First-principles data

r²SCAN run on Lu2SSe2 in Immm, +2% uniaxial strain along [001], other dimensions held finished: directionally averaged hole effective mass (harmonic mean) = 0.385 m₀, strain energy = 1.764 meV/atom, uniaxial normal stress (compression negative) = 1.283 GPa
WC run on manganese(II) hexafluorotitanate in Fm-3m, -1.5% biaxial strain in the (111) plane (remark: doubtful) finished: directionally averaged hole effective mass (harmonic mean) = 1.361 m₀